Simulation summary

crystal; symmetry; system; theory; result
Al5P2As2Sb (010) surface; Imm2; d_slab = 8.1 Å; LAK; computed Eg (direct) 1.576 eV
Al2AsSb; R3m; -; DFT (PBE); "reciprocal of the direction-averaged inverse hole effective mass 0.179 m_0; VRH shear modulus G 33.07 GPa; polycrystalline Young's modulus (Hill) 82.94 GPa; C11 104.7 GPa; C12 33.29 GPa"